First-principles data

1. zinc-blende GaAs (space group F-43m, #216), As vacancy, charge 0, spin 1/2, about Cs symmetry, nucleus: As with 4 Ga at 2.45 to 2.46 Å, 6.28 Å from the atom with the most spin, mean of 2 alike: DD-PBE0 on HSE06 geometries (remark: this charge is never the stable one; the isotropic part lacks core polarization) isotropic ⁷⁵As hyperfine coupling a 61.7 MHz, axial ⁷⁵As hyperfine coupling b (A∥ = a + 2b) 5.09 MHz